Calculated properties

We ran r2SCAN+rVV10 on a bilayer of ZrSSe (S-Zr-Se from the bottom) on ZrS2 midway between AbC AcB and AbC BaC stacking (sites lettered from the bottom, anions in capitals, strained to a common lattice) (remark: not checked against measurements) and found that its ΔE vs. AbC AcB stacking is 11.65 meV per unit cell, its van der Waals gap (distance between facing atomic planes) is 3.149 angstrom and its out-of-plane potential difference (top minus bottom, in vacuum) is -48.9 mV.
When an antiparallel bilayer of MgBr$_{2}$ on SnSe$_{2}$ halfway between AbC AcB and AbC BaC stacking (sites lettered from the bottom, anions in capitals, strained to a common lattice) is calculated with HSE06-D3(BJ) on r2SCAN+rVV10 geometries (remark: not checked against measurements; sensitive to the layer spacing, which this method didn't relax), the ΔE vs. AbC AcB stacking is 18.09 meV per unit cell.